Simulation summary

## Si-substituted InP (F-43m, In-site dopant fraction 6.25%, dopant concentration 1.2×10²¹ cm⁻³), periodic doping with neutral atoms, cell held at the pristine r2SCAN+rVV10 size and shape
r²SCAN results
remark: not checked against measurements; rough, as the carriers share unlike valleys
average linear lattice strain if the cell were allowed to relax: -0.365 %
dopant-induced linear strain normalized to dopant density: -2.98 Å³
theoretical shift in band-gap energy when only the dopants' lattice strain is included: 0.064 eV